BaSr2O (Fd-3m, cubic); DFT-r2SCAN; crystallographic density D_x 3.14 g/cm³; energy relative to competing phases 141 meV/atom; energy of cohesion 3.47 eV/atom; electronic density of states at the Fermi level N(E_F) 0.64 per eV per atom
GeSiSe3 (C2/m, monoclinic); DFT-r2SCAN; ion-clamped dielectric constant (r²SCAN) 7.35
Rh3Zn4 (I4/mmm); DFT-r2SCAN; E_form -0.41 eV/atom
CdAlBiTe (Pca2_1, orthorhombic); r²SCANh; mean atomic volume 33.3 Å3/atom
VRh4Pt4 (I4/mmm), (301) surface; DFT-r2SCAN; work function 5.22 eV
Hf2TiN3 (I4/mmm); r²SCAN+DMFT at 600 K with no U on the anions, paramagnetic, from the conductivity under 0.5 eV; ħω_p (DMFT, σ(ω) integrated from 0 to 0.5 eV) 6.62 eV
NaSrCu (Cmcm, orthorhombic); DFT-r2SCAN; E_form -0.02 eV/atom
wolframite InTaO4; DFT-r2SCAN; theoretical Kane parameter E_p for the transition across the lowest direct bandgap 0.19 eV
ScAlCO (R-3m, rhombohedral), temperature: 300; DFT-r2SCAN; lattice thermal conductivity κ_L in the c direction at 300 K from the phonon BTE with the r2SCAN functional 17.07 W/m·K
W3Sb2O12 (P21/c); DFT-HSE06; E_form -1.82 eV/atom
TaNi5 (Cmmm, orthorhombic); r²SCAN+rVV10; E_form -0.20 eV/atom
Na5Ca2 (R-3m, rhombohedral); DFT-r2SCAN; G 5 GPa; Young's modulus 12 GPa